compound & space group & system & functional & remark & result & measured \\
\hline
Sr$_2$PdO$_3$ & Immm, No. 71 & (010) surface plane, thickness t = 7.9 Å & r2SCAN & - & E$_{vac}$ − E$_{CBM}$ 3.02 eV & - \\
titania & - & film, in (001) orientation,, about 9 Å thick, with sulfur in place of the outermost oxygen & PBEsol & - & average nearest-neighbour interatomic distance 1.895 angstrom; distance between the outermost atomic planes 9.219 angstrom; distance from a substituent to the closest unsubstituted atom of the slab 2.283 angstrom & - \\
Pd3Ag & I4/mmm & - & PET-OMat-S (machine-learned potential) & - & V/N 15.9 Å³/atom & - \\
ZrSiC$_2$ & R3m, No. 160 & neutral Zr-on-Si antisite defect, 28 atoms per supercell & LAK & - & computed largest energy gap near the Fermi level 1.272 eV; computed HOMO-LUMO gap 1.272 eV & - \\
In$_3$GaSb$_4$ & P-43m, No. 215 & - & PET-OMat-S+D3(BJ) (machine-learned potential) & - & bulk elastic modulus 44 GPa & - \\
LuLaTe6 & Amm2 & - & PBE+D3 & doubtful: it includes the strain energy of another functional's geometry & enthalpy of formation -0.94 eV atom⁻¹ & - \\
In2Ga2AlP5 & R3m & (11-20) surface, 4.0 Å film & r2SCAN & - & computed min. direct gap 2.354 eV & - \\
hexagonal lutetium(III) oxide & - & (10-11) surface plane, thickness t = 10.9 Å & r2SCAN & - & E$_{vac}$ − E$_{CBM}$ 1.77 eV & Lu2O3 (Ia-3): electron affinity 2 eV \\